Computed values

Q: What does r²SCAN+rVV10 give for Rb4Tl2PbHg8CdS16 [F222] (remark: without LO-TO splitting)?
A: The highest zone-center phonon frequency is 362 cm-1.

Task: estimate the r2SCAN result for AlGaSc2O6 [P21/c, No. 14] (remark: without LO-TO splitting).
Answer: highest zone-center phonon frequency 706 cm-1

Q: What does r2SCAN give for AlGaY2O6 [P21/c, No. 14] (remark: without LO-TO splitting)?
A: The highest zone-center phonon frequency is 706 cm-1.

Q: What does r²SCANh give for Ca2LaSbO6 [P21/c] (remark: without LO-TO splitting)?
A: The highest zone-center phonon frequency is 710 cm-1.

Task: estimate the r²SCAN+U result for NaBa8Cu3(AsO4)7(SO4) [P1] (remark: without LO-TO splitting).
Answer: highest zone-center phonon frequency 1165 cm-1

Q: What does r2SCAN give for SnPb3O5 [Pmc21, No. 26] (remark: without LO-TO splitting)?
A: The highest zone-center phonon frequency is 658 cm-1.

Q: What does HSE06 give for AlGaTb2O6 [P21/c, No. 14] (remark: without LO-TO splitting)?
A: The highest zone-center phonon frequency is 715 cm-1.

Task: estimate the r2SCAN result for TaScMg2O6 [R3, No. 146] (remark: without LO-TO splitting).
Answer: highest zone-center phonon frequency 789 cm-1

Q: What does r2SCAN give for Ti3Zn4Ge3O16 [P1, No. 1] (remark: without LO-TO splitting)?
A: The highest zone-center phonon frequency is 804 cm-1.

Q: What does r2SCAN give for TiZr2Pb3O9 [P3m1, No. 156] (remark: without LO-TO splitting)?
A: The highest zone-center phonon frequency is 794 cm-1.

Task: estimate the r2SCAN result for ZrTe2O6 [P21/c, No. 14] (remark: without LO-TO splitting).
Answer: highest zone-center phonon frequency 859 cm-1

Q: What does PBE0 give for Pa4CuTl11F32 [Cm, No. 8] (remark: without LO-TO splitting)?
A: The highest zone-center phonon frequency is 554 cm-1.

Task: estimate the r2SCAN result for Ba5Sr2O9 [I4/mmm, No. 139] (remark: without LO-TO splitting).
Answer: highest zone-center phonon frequency 892 cm-1

Task: estimate the r2SCAN result for AgYBa2O3Te [P-421m, No. 113] (remark: without LO-TO splitting).
Answer: highest zone-center phonon frequency 622 cm-1

Q: What does HSE06 give for BaLa6O4(PO4)4 [P-1] (remark: without LO-TO splitting)?
A: The highest zone-center phonon frequency is 1107 cm-1.